Calculated properties

Q: What does PBEsol + Landauer transport give for the Σ3 (111)[1-10] symmetric tilt grain boundary in bcc Mo (remark: the same calculation in r2SCAN missed its lab check)?
A: The resistance-area product is 0.770 fΩ m², the R̄ is 49.0 % and the Landauer conductance per unit area is 0.6368 ×10¹⁵ S/m².

Task: estimate the rev-vdW-DF2 result for HN(CH3)2(ads) → N(CH3)2(ads) + H(ads) on the Rh(111) surface (remark: not checked against measurements).
Answer: surface reaction energy ΔE, each adsorbate in its own cell 0.12 eV

Task: estimate the harmonic transition-state theory on optB88-vdW//rev-vdW-DF2 result for CH2NCH* → CH2NC* + H* on the Mo/N-terminated β-Mo2N(001) surface (remark: the same calculation in rev-vdW-DF2 missed its lab check on barriers; the program warned about an electronic state).
Answer: lg(k_fwd/s⁻¹) at 200 °C 7.5, lg(k_fwd/s⁻¹) at 300 °C 8.5, lg(k_fwd/s⁻¹) at 400 °C 9.2 and log10 of the reverse rate constant in s⁻¹ at 300 °C, per site at unit coverages 8.8

Task: estimate the HSE06 ΔSCF on r2SCAN geometries result for boron incorporated on the silicon sublattice (B_Si) in beta-silicon nitride (charge -1, atom: Si with 4 N at 1.72 to 1.76 Å, 2.8 Å from the defect) (remark: such values missed their lab check; the frozen core may make Si's shifts 10 to 20% too large).
Answer: EB(Si 2p) − EB(Si 2p, perfect crystal) -0.68 eV

Task: estimate the transition-state theory on r2SCAN+rVV10 result for one NO molecule in densified SiO2 glass (remark: not checked against measurements; the glass is a bond-switching model; the search can miss sites where the gas takes an electron or reacts; uncertain by an order of magnitude or more; a real film may be far more permeable; in some cells a lower path may be missing).
Answer: common logarithm of the infinite-dilution permeability in mol m⁻¹ s⁻¹ Pa⁻¹ at T = 25 °C (median of 5 supercells) -41.7, common logarithm of the infinite-dilution permeability in mol m⁻¹ s⁻¹ Pa⁻¹ at T = 200 °C (median of 5 supercells) -32.1, common logarithm of the infinite-dilution permeability in mol m⁻¹ s⁻¹ Pa⁻¹ at T = 400 °C (median of 5 supercells) -27.2 and common logarithm of the infinite-dilution permeability in mol m⁻¹ s⁻¹ Pa⁻¹ at T = 900 °C (median of 5 supercells) -22.1

Task: estimate the r2SCAN+rVV10 result for a surface Ga atom (bonded to 3 O; 2.5 Å below the adsorbate-free surface's top heavy atom) beside reacted Si2H6 (split into H3OSi (with O from the slab, with no bond to the surface) and SiH3 (on O)) on clean amorphous InGaZnO4 surface (coverage 0.86 per nm²) (remark: one small patch, and a learned potential made the glass; other products may be lower).
Answer: distance from Ga to its nearest bonded O neighbour 1.85 Å and longest Ga-O bond distance 1.92 Å

Task: estimate the r2SCAN result for Cl substituting for Si at the Σ9 (221)[1-10] symmetric tilt grain boundary in fluorite CoSi2 (substituting for Si 2.0 Å from the boundary plane, one solute atom per 1.27 nm²) (remark: not checked against measurements).
Answer: segregation energy from substitutional solution in the CoSi2 bulk (negative when the solute is bound) -0.93 eV

Q: What does r2SCAN give for the Σ59 (3 3 10)[1-10] symmetric tilt grain boundary in bcc Ta (remark: this method missed its lab check; may include another fault beside the boundary; may depend on the cell's size)?
A: The grain boundary energy (γgb) is 1.341 J/m2 and the interfacial excess volume per unit area is 0.20 Å.